Computed values

[r2SCAN+rVV10 with HSE06 band edges] Sr3Ti2O7 (001) on top of MgGeP2 (001): VBM of Sr3Ti2O7 relative to MgGeP2 = -3.06 eV, CBM of Sr3Ti2O7 relative to MgGeP2 = -1.70 eV
[r2SCAN+rVV10 with HSE06 band edges] Pm-3m SrTiO3(100) on F-43m GaAs(100), fit 2 (remark: this method missed its lab check): VBM of SrTiO3 relative to GaAs = -2.67 eV, CBM of SrTiO3 relative to GaAs = -0.64 eV [measured: the interface of GaAs with SrTiO3: valence band offset = 2.5 eV (GaAs's edge is the higher, film, oxide grown by MBE, XPS), conduction band offset = 0.6 eV (in size, MBE film, XPS)]
[r2SCAN+rVV10] Lu2O3 (110) with a Li (110) overlayer (remark: this method failed a lab check: work of separation): ideal work of separation = 1.31 J m⁻²
[r2SCAN+rVV10] TiN (001)/TaN-terminated ε-TaN-structured TaN (11−21) interface: ideal work of separation = 2.59 J m⁻², work of adhesion (limited to the metal's work of cohesion) = 2.59 J m⁻², angle of contact = 63 °, interlayer distance at the interface = 2.17 Å